Simulation summary

FeMn (No. 65) by r2SCAN (remark: doubtful: it relaxed to a cell whose proportions differ from the given one's by over 8%) -> density of states within about 0.2 eV of the Fermi energy 0.665 states/eV per atom, spin polarisation in the vicinity of the Fermi level -10.55 %, maximum local spin moment 3.535 Bohr magnetons
titanium(IV) telluride (No. 227) by HSE06 (remark: without LO-TO splitting) -> highest phonon wavenumber at q = 0 (without LO–TO splitting) 266 cm-1
Bi4GaIn3 (No. 115) by WC (remark: doubtful: it includes the strain energy of another functional's geometry) -> formation enthalpy 0.1 eV/atom
HfRhPtPd (Pmmm) by PBEsol -> intrinsic resistivity at 300 K 18 μΩ·cm